First-principles data

At the rigid-ion Morse (force field) level, Ni4TiSiO8 (F-43m) shows a bulk modulus of 180 GPa.
According to MACE-MPA-0 (machine-learned potential), Al2 Lu1 O6 Y1 (#225) has a bulk modulus of 197 GPa.
According to MACE-MPA-0 (machine-learned potential), CuRhAl (P3m1) has a bulk modulus of 137 GPa.
Experiment gives Al (Fm-3m) a bulk modulus of 70 GPa (typical value). At the RPBE level, aluminum shows a bulk modulus of 80 GPa.